DFT results

When AgAuTe in F-43m, #216 is calculated with r²SCAN, the CIELAB lightness L* is 67, the redness (a*) is 0.00, the CIE b* is -5 and the C* (CIELAB color) is 5.